First-principles data

Within r2SCAN+rVV10, a surface Pt atom (bonded to H and 9 Pt; level with the adsorbate-free surface's top heavy atom; one of 3 alike) beside the adsorbed product of the step Ru(dmbd)(CO)3 → C9H9O3Ru* + H* (Ru(dmbd)(CO)3 dissociates at a C-H bond of one of the diene's methyls; dmbd = 2,3-dimethylbutadiene) on clean (111) surface of platinum (adsorbed at an areal density of 0.94/nm²) (remark: the program warned about the relaxation's electronic state; the product may have lower forms) is found to have a bond distance R(Pt–H) of 1.83 Å, a lower end of the Pt–Pt bond-length range of 2.72 Å and a max. Pt-Pt bond distance of 2.85 Å.